{"compound": "Zr3CN2", "space_group": "P-6m2, #187", "system": "O_C defect, sublattice concentration 1/6", "method": "GGA-PBEsol", "DOS within ~0.4 eV of E_F [states/eV per atom]": 0.272}
{"compound": "AgCu2SnSe4", "space_group": "I-42m, #121", "method": "r²SCAN", "DOS within ~0.4 eV of E_F [states/eV per atom]": 0.527}
{"compound": "Ca2PtPd", "space_group": "Fm-3m", "system": "Li substituting for Pd, 1 in 8", "method": "vdW-DF3-opt2", "DOS within ~0.4 eV of E_F [states/eV per atom]": 0.291}
{"compound": "NbW3S3Se5", "space_group": "Cm", "method": "HSE03", "DOS within ~0.4 eV of E_F [states/eV per atom]": 0.248}